Simulation summary

| compound | system | functional | remark | result |
|---|---|---|---|---|
| non-crystalline In–Ga–Zn oxide with [In]:[Ga]:[Zn] = 1:1:4 | In atom (bonded to 5 O; to 6 O without the defect; 2.44 Å from the defect) at an O vacancy holding one H (charge +1; as H on metal; the missing O was bonded to 1 In and 3 Zn; nearest metals Zn at 1.8 Å, Zn at 1.8 Å, Zn at 2.0 Å, In at 2.4 Å and Ga at 3.6 Å) | HSE06 on r2SCAN geometries | such values missed their lab check, which had only other elements; a learned potential made the glass | ¹¹⁵In NMR quadrupolar coupling parameter C_Q -230 MHz |
| Si(100)-(2×1), with one H on each dimer atom | band of the antisymmetric Si-C stretch of CH3 bonded to Si (mixed with the rock of CH3 bonded to Si; 2 modes per cell) at the reacting site after the step Si-H* + SiMe3(NMe2) → Si-SiMe3* + HNMe2, 1.2 nm² cell | r2SCAN+rVV10 | the product may have lower forms | mean bond distance of the stretching bonds 1.874 Å; axial component of the bond's Cartesian interatomic force constant 14.1 eV/Å²; weight of the assigned motion in the band 52 % |
| H2 adsorbed on Al-terminated γ-TiAl(110) precovered with 7.3 I per nm² | 1.37 nm² cell | RPBE//rev-vdW-DF2 | the same calculation in rev-vdW-DF2 missed its lab check on clean surfaces; the surface itself rearranges; the layer rearranges into a lower form than its reference; an adsorbed state may be short-lived; the search may have missed a lower arrangement of the layer; may include a further rebuilding of the surface | energy of adsorption (negative = exothermic) 0.00 eV; change in adsorption energy relative to the clean surface (positive = weaker binding) 0.00 eV |
| non-crystalline Ga-Zn oxide of metal composition Ga:Zn = 1:1 | Zn atom (with a share of the trapped electrons; neighbours O at 1.90 and 2.01 Å; nearest metal Zn at 2.38 Å; 1.88 Å from the defect) at an O vacancy (charge 0; the missing O was bonded to 4 Zn; nearest metals Zn at 1.8 Å, Zn at 1.8 Å, Zn at 1.9 Å, Zn at 3.0 Å and Ga at 3.3 Å) | HSE06 ΔSCF on r2SCAN geometries | not checked against measurements; a learned potential made the glass | Zn 2p chemical shift in binding energy, referenced to the average of all Zn sites in the defect-free film 0.13 eV |
| subsurface interstitial H under the Al-terminated Al3Ti(110) surface | the most weakly bound atom of an adsorbed layer of 10.0 H atoms/nm² (7 per cell), with the others left on the surface, most stable site up to 2.15 Å deep | r2SCAN+rVV10 on rescaled rev-vdW-DF2 geometries | the same calculation in rev-vdW-DF2 missed its lab check on pure metals | energy relative to adsorbed H 0.34 eV |
| a-SiO2 (4.1 OH/nm²) | reaction O-H* + O-GeBr3* → (O)2GeBr2* + HBr (later ligand exchange; following O-H* + GeBr4 → O-GeBr3* + HBr; the grafted Ge is bonded to one O of the surface), 1.45 nm² cell | rev-vdW-DF2//r2SCAN+rVV10 | not checked against measurements; one patch of a glass that a learned potential made | reaction energy to the separated products 0.97 eV; reaction energy to the adsorbed products, before desorption 0.73 eV; energy cost of releasing the product molecule from the surface into the gas phase 0.24 eV |
| non-crystalline Ga-Zn oxide of metal composition Ga:Zn = 1:5 | Zn atom (bonded to 4 O; 3.37 Å from the defect) at an O vacancy (charge 0; the missing O was bonded to 2 Ga and 1 Zn; nearest metals Ga at 1.6 Å, Ga at 1.8 Å, Zn at 2.5 Å, Zn at 3.0 Å and Zn at 3.4 Å) | LAK on r2SCAN geometries | such values missed their lab check; a learned potential made the glass | ⁶⁷Zn NQCC (C_Q) 21.6 MHz |
| SiH2I adsorbed at 4.0 N(CH3)2 nm⁻² precoverage on the Si-terminated tetragonal WSi2(112) surface | 1.24 nm² cell | rev-vdW-DF2 | - | shortest Si_ads–Si_surf distance 2.36 Å; longest silicon-hydrogen bond length in the adsorbate 1.50 Å; d(Si–I) in the adsorbate 2.53 Å |